{"formula": "Ca6Mg2N", "sg": "Fm-3m", "xc": "PET-OMat-S (machine-learned potential)", "remark": "without LO-TO splitting", "highest-frequency Γ mode without LO–TO splitting [cm-1]": 305}
{"formula": "Ca2NbO4", "sg": "I4/mmm", "xc": "MACE-MPA-0 (machine-learned potential)", "remark": "without LO-TO splitting", "highest-frequency Γ mode without LO–TO splitting [cm-1]": 636}
{"formula": "Li2MgSiS2Te2", "sg": "C2", "xc": "SG4", "remark": "without LO-TO splitting", "highest-frequency Γ mode without LO–TO splitting [cm-1]": 509}
{"formula": "Au2CuBi", "sg": "P4/mmm", "xc": "PET-MAD-S 1.6 (machine-learned potential)", "remark": "without LO-TO splitting", "highest-frequency Γ mode without LO–TO splitting [cm-1]": 149}
{"formula": "Ta4ZrC4", "sg": "I4/m", "xc": "PET-MAD-S 1.6 (machine-learned potential)", "remark": "without LO-TO splitting", "highest-frequency Γ mode without LO–TO splitting [cm-1]": 632}
{"formula": "NaHTe", "sg": "P21/m", "xc": "GGA-PBEsol", "remark": "without LO-TO splitting", "highest-frequency Γ mode without LO–TO splitting [cm-1]": 1945}
{"formula": "Hf3TaSn2", "sg": "P-3m1", "xc": "PET-OMAD-S (machine-learned potential)", "remark": "without LO-TO splitting", "highest-frequency Γ mode without LO–TO splitting [cm-1]": 194}
{"formula": "FeRuIr4", "sg": "P2/m", "xc": "PET-OMat-S (machine-learned potential)", "remark": "without LO-TO splitting", "highest-frequency Γ mode without LO–TO splitting [cm-1]": 249}
{"formula": "GaAl5As6", "sg": "Pmm2", "case": "biaxially strained by +1.2% in the (001) plane", "xc": "GGA-PBEsol", "remark": "without LO-TO splitting", "highest-frequency Γ mode without LO–TO splitting [cm-1]": 370}
{"formula": "In2SeS", "sg": "P-3m1", "xc": "PET-OMAD-S+D3(BJ) (machine-learned potential)", "remark": "without LO-TO splitting", "highest-frequency Γ mode without LO–TO splitting [cm-1]": 287}
{"formula": "HfWV2Si4", "sg": "Pmm2", "xc": "HSE", "remark": "without LO-TO splitting", "highest-frequency Γ mode without LO–TO splitting [cm-1]": 436}
{"formula": "Be8ZrTa3", "sg": "Fmmm", "xc": "GGA-PBEsol", "remark": "without LO-TO splitting", "highest-frequency Γ mode without LO–TO splitting [cm-1]": 718}
{"formula": "Sr2ZnH6", "sg": "P-3m1", "xc": "SevenNet-0 (machine-learned potential)", "remark": "without LO-TO splitting", "highest-frequency Γ mode without LO–TO splitting [cm-1]": 1232}
{"formula": "Pd5GeP", "sg": "P4/mmm", "xc": "PET-OMAD-S (machine-learned potential)", "remark": "without LO-TO splitting", "highest-frequency Γ mode without LO–TO splitting [cm-1]": 334}
{"formula": "Na2Cd2AsP", "sg": "P-4m2", "xc": "PET-OMAD-S (machine-learned potential)", "remark": "without LO-TO splitting", "highest-frequency Γ mode without LO–TO splitting [cm-1]": 251}
{"formula": "SrCa2N2", "sg": "P-3m1", "xc": "PET-MAD-S 1.6 (machine-learned potential)", "remark": "without LO-TO splitting", "highest-frequency Γ mode without LO–TO splitting [cm-1]": 402}
{"formula": "Pt5Ru", "sg": "Cmmm", "xc": "PET-OMat-S (machine-learned potential)", "remark": "without LO-TO splitting", "highest-frequency Γ mode without LO–TO splitting [cm-1]": 186}
{"formula": "Ba2PdNiSb2", "sg": "P-6m2", "xc": "HSE", "remark": "without LO-TO splitting", "highest-frequency Γ mode without LO–TO splitting [cm-1]": 214}
{"formula": "Fe6Co2PtNi", "sg": "P4mm", "xc": "EAM (force field)", "remark": "doubtful: it relaxed to a cell whose proportions differ from the given one's by over 8%; without LO-TO splitting", "highest-frequency Γ mode without LO–TO splitting [cm-1]": 285}
{"formula": "Mg2CdCu4O7", "sg": "R3m", "xc": "MACE-MPA-0 (machine-learned potential)", "remark": "without LO-TO splitting", "highest-frequency Γ mode without LO–TO splitting [cm-1]": 540}
{"formula": "Ga5N4P", "sg": "R3m", "xc": "PET-MAD-S 1.6 (machine-learned potential)", "remark": "without LO-TO splitting", "highest-frequency Γ mode without LO–TO splitting [cm-1]": 692}
{"formula": "Y2ScAlO6", "sg": "R-3", "case": "uniaxial strain ε = +0.8% along [0001]", "xc": "GGA-PBEsol", "remark": "without LO-TO splitting", "highest-frequency Γ mode without LO–TO splitting [cm-1]": 709}
{"formula": "HfSiC2", "sg": "P63mc", "xc": "GGA-PBEsol", "remark": "without LO-TO splitting", "highest-frequency Γ mode without LO–TO splitting [cm-1]": 815}
{"formula": "MnAu5Sb", "sg": "P4/mmm", "xc": "r²SCAN", "remark": "without LO-TO splitting", "highest-frequency Γ mode without LO–TO splitting [cm-1]": 159}
{"formula": "PtFe2CoNi", "sg": "P4mm", "xc": "PET-OMat-S (machine-learned potential)", "remark": "without LO-TO splitting", "highest-frequency Γ mode without LO–TO splitting [cm-1]": 264}
{"formula": "Nb2V2B3", "sg": "C2/m", "xc": "MACE-MPA-0 (machine-learned potential)", "remark": "without LO-TO splitting", "highest-frequency Γ mode without LO–TO splitting [cm-1]": 628}
{"formula": "SrSc2O4", "sg": "Ama2", "xc": "rigid-ion Morse (force field)", "remark": "without LO-TO splitting", "highest-frequency Γ mode without LO–TO splitting [cm-1]": 835}
{"formula": "Al4BAs4Sb", "sg": "R3m", "xc": "MACE-MPA-0 (machine-learned potential)", "remark": "without LO-TO splitting", "highest-frequency Γ mode without LO–TO splitting [cm-1]": 446}
{"formula": "TiWPt2Al4", "sg": "Pmm2", "xc": "PET-MAD-S 1.6 (machine-learned potential)", "remark": "without LO-TO splitting", "highest-frequency Γ mode without LO–TO splitting [cm-1]": 387}
{"formula": "YAg2Ga2", "sg": "I4/mmm", "xc": "GGA-PBEsol", "remark": "without LO-TO splitting", "highest-frequency Γ mode without LO–TO splitting [cm-1]": 257}
{"formula": "CaPdInGe", "sg": "R3m", "xc": "PET-MAD-S 1.6 (machine-learned potential)", "remark": "without LO-TO splitting", "highest-frequency Γ mode without LO–TO splitting [cm-1]": 199}
{"formula": "Sr2Te3", "sg": "P-1", "xc": "HISS", "remark": "without LO-TO splitting", "highest-frequency Γ mode without LO–TO splitting [cm-1]": 130}